Computed values

TM predicts that C10H8I2N2Pt (C2/c, #15) (remark: doubtful) has a mean electron effective mass of 2.84 m_e. r²SCAN+rVV10 gives Ge6SSe6Sn (R3m, #160) a formation energy of -0.22 eV/atom. r²SCAN+D3(BJ) gives NbMo3Se7Te (P3m1) a volume of 21.4 Å³/atom. DFT-HSE06 gives Cd3MgSe3Te (R3m, #160) a mean electron effective mass of 0.14 m_e. PBEsol+DMFT gives Fe2MnNi (Fm-3m) (on the lattice of Fe2MnPt) a largest lasting moment of a d shell in the paramagnet of 3.427 μB and a largest instantaneous moment of a d shell of 3.627 μB. SevenNet-l3i5 (machine-learned potential) gives LaZrNbO6 (P-31c) (on the lattice of LaTiNbO6) a shear modulus (Hill average) of 50.80 GPa, a Young's modulus (Hill average) of 138.7 GPa, an elastic constant C11 of 283.4 GPa, an elastic constant C12 of 178.7 GPa, an elastic constant C13 of 132.6 GPa and an elastic constant C33 of 174.4 GPa. r²SCAN+D3(BJ) gives Ba2Cl2OS (C2, #5) a mean electron effective mass of 1.01 m_e. DFT-r2SCAN predicts that ilmenite-type O3SnZn (R-3, #148) has a formation energy of -1.75 eV/atom. DFT-HSE06 predicts that NaBrF2 (R-3m) (-2.4% biaxial strain in the (0001) plane) has a calculated band gap of 3.05 eV. DFT-r2SCAN predicts that Co4S3Sb4Se (R3, #146) has a formation energy of -0.35 eV/atom. r²SCAN+rVV10 predicts that epsilon-NTi2 (P42/mnm, #136) (+1.2% isotropic strain within the (110) plane) has a density of states within about 0.2 eV of the Fermi level of 0.467 states/eV per atom. DFT-PBEsol gives Co5Ni7 (Cmmm) a density of states within about 0.4 eV of the Fermi level of 1.158 states/eV per atom, a spin polarisation near the Fermi level of -65.31 %, a shear modulus (Hill average) of 121.2 GPa, a Young's modulus (Hill average) of 310.7 GPa, a largest spin moment on one atom of 1.738 μB and a Poisson's ratio (Hill average) of 0.281.